Computed values

Task: estimate the rev-vdW-DF2 result for HfCl4 adsorbed on TiN(111), with a full layer of NH in the places of the next N (coverage 1.08 per nm², intact) (remark: an idealized termination).
Answer: closest bonding distance of adsorbate Hf to surface N 2.29 angstrom

Q: What does r2SCAN give for O interstitial in low-density amorphous InGaZnO4 (5.53 g/cm³) (at a site where it rests at charge 0 as a peroxide ion, with O bonded to Zn at 2.00 Å, Ga at 2.05 Å, In at 2.38 Å, and O bonded to Zn at 1.97 Å, Zn at 2.11 Å) (remark: a learned potential made the glass; not checked against measurements, and a related check on crystals missed; one site in one model; includes a lasting rearrangement of the glass)?
A: The (0/-2) charge transition level above the VBM is 0.57 eV.

Q: What does ωB97M(2)//PBE0-D3(BJ) give for the gas-phase reaction BF3(NCMe) → BF3 + MeCN (NCMe: acetonitrile) (remark: this method missed its lab check)?
A: The DH_298 (bond dissociation enthalpy) is 27.6 kJ mol⁻¹.

Q: What does HSE06 give for vanadium incorporated on the Y sublattice in cubic Y2O3 (Ia-3, No. 206) (substitutional on Wyckoff letter d (multiplicity 24), surrounded by 6 oxygen atoms averaging 2.28 Å away) (remark: a charge may not be stable; a further charge may be stable; this method missed its lab check)?
A: The most positive stable charge state is 2 e.

Q: What does transition-state theory on HSE06-D3(BJ)//r2SCAN+rVV10 give for the reaction [C4H9S]* + HfCl4 → Cl* + [C4H9S]HfCl3 at a full inhibitor layer of butanethiol (bound by BuSH + OH* → C4H9S* + H2O; 5.7 per nm²) on wurtzite-type CoO(0001) surface with a bridging OH coverage of 5.7 nm⁻² (model of the native oxide of Co) (10 Pa gas pressure, 1.40 nm² cell) (remark: not checked against measurements; from a constrained structure, not a true saddle; the final products' energy is unknown; with estimated vibrations)?
A: The log10 of the net rate per site in s⁻¹ at 150 °C, ignoring competing reactions is -30.0, the log10 of the net rate per site in s⁻¹ at 250 °C, ignoring competing reactions is -24.5 and the log10 of the net rate per site in s⁻¹ at 350 °C, ignoring competing reactions is -20.7.

Task: estimate the RPBE//rev-vdW-DF2 result for adsorbed NH2 on Al-terminated Al3Ta(110) (remark: the same calculation in rev-vdW-DF2 missed its lab check).
Answer: formation energy referenced to gas-phase NH3 and H2 -0.84 eV

Task: estimate the r2SCAN result for the point defect H_i in Ru (P6_3/mmc, No. 194) (most favorable position, H 6-fold coordinated by Ru).
Answer: lowest of the three local vibrational mode energies of H (host atoms fixed) 111 meV, H vibrational energy ħω (middle of three modes, frozen host lattice) 124 meV and ħω_max of the three H modes (fixed host) 124 meV

Q: What does HSE06 give for the point defect Ni_i in α-Al2O3 (R-3c, No. 167) (most stable geometry for each charge state) (remark: the supercell may bias an open shell's anisotropy; not checked against measurements)?
A: The minimum principal component of the elastic dipole tensor, charge state +1, Fermi level at the valence band maximum (positive for expansion) is 9.1 eV, the middle principal elastic dipole moment at charge +1, Fermi level at VBM (sign convention: positive expands the crystal) is 12.4 eV and the largest principal value of the elastic dipole tensor in charge state +1 with the Fermi level at the VBM (positive for lattice expansion) is 27.8 eV.

Q: What does r2SCAN+rVV10 give for a gain peak (mostly the Si-H stretch of SiH bonded to three Si) in the infrared difference spectrum (after less before, reacting groups only, field normal to the surface, 20 cm-1 line width) of the step SiH4(g) → SiH3* + H* (at two bonded surface atoms (bare Si and bare Si)) on otherwise hydrogen-terminated Si(110) surface (cell area 1.3 nm²) (remark: the product may have lower forms)?
A: The harmonic frequency is 2140 cm-1.

Task: estimate the RPBE-D3//r2SCAN+rVV10 result for adsorbed SiH3(NiPr2) on the Si0.5Ge0.5(100)-2×1 surface with singly H-terminated dimers (one H per dimer atom) (non-dissociative adsorption, θ = 0.82 nm⁻²) (remark: not checked against measurements; one random arrangement of the alloy).
Answer: E_ads (negative for stable adsorption) -0.44 eV

Q: What does r2SCAN give for v_O-Si_Hf in monoclinic HfO2 (charge +2, on the O site with 3 Hf at 2.04 to 2.14 Å and the O site with 4 Hf at 2.14 to 2.25 Å, atom: O with 1 Si at 1.70 Å and 2 Hf at 2.14 to 2.66 Å, part of the defect)?
A: The QTAIM atomic charge of O in the ground state is -1.52 e.

Q: What does RPBE + Boltzmann transport with electron-phonon scattering give for LiRh3 (Imm2, No. 44) (lattice constants a < c < b) (remark: the same calculation in r2SCAN missed its lab check)?
A: The electron-phonon resistivity at 295 K along [100] is 8.85 μΩ-cm, the phonon-limited electrical resistivity along b at 295 K is 21.4 μΩ-cm, the electrical resistivity due to phonon scattering at 295 K, current along c is 14.0 μΩ-cm, the electron-phonon resistivity ρe-ph at 295 K (inverse of the orientationally averaged conductivity) is 13.0 μΩ-cm and the carrier mean free path of the electrons at 295 K, as the ρλ product over the electron-phonon resistivity is 5.08 nm.